First-principles data

We ran r²SCAN on a Zn atom (bonded to 3 O; to 4 O without the defect; 2.18 Å from the defect) at an O vacancy holding two H (charge +2; as one H on metal and a hydroxyl; the missing O was bonded to 2 In, 1 Ga and 1 Zn; nearest metals Ga at 1.7 Å, Zn at 2.2 Å, In at 2.3 Å, In at 2.3 Å and In at 3.7 Å) in a-InGaZnO4 obtained at a quenching rate of 270 K ps⁻¹ (remark: such values missed their lab check; a learned potential made the glass) and found that its C_Q (e²qQ/h) of ⁶⁷Zn is 46.7 MHz and its asymmetry ηQ of the quadrupole coupling tensor is 0.39.